{"compound": "CuScO2", "space_group": "C2/m, monoclinic", "method": "r2SCAN meta-GGA", "density [g/cm³]": 4.547, "mean distance to the nearest neighbour [Å]": 1.902, "mean distance from Sc to its 6 nearest neighbours [Å]": 2.123}
{"compound": "CsKAsH", "space_group": "P3m1, trigonal", "method": "HSE06 hybrid DFT", "density [g/cm³]": 2.970, "mean distance to the nearest neighbour [Å]": 2.501, "lattice constant a [Å]": 5.671, "mean distance from the As site to its first shell of neighbours [Å]": 1.553}
{"compound": "NbAuPd", "space_group": "Cmme, orthorhombic", "method": "r2SCAN meta-GGA", "density [g/cm³]": 13.14, "mean distance to the nearest neighbour [Å]": 2.814, "lattice constant a [Å]": 4.012, "lattice constant b [Å]": 4.014, "lattice constant c [Å]": 12.44, "mean distance from the Pd site to its 12 nearest neighbours [Å]": 2.817}
{"compound": "HfTiB4", "space_group": "P6/mmm, hexagonal", "method": "r2SCAN meta-GGA", "density [g/cm³]": 8.106, "mean distance to the nearest neighbour [Å]": 2.002, "lattice constant a [Å]": 3.083, "lattice constant c [Å]": 6.709, "mean distance from the Ti site to its 12 nearest neighbours [Å]": 2.391}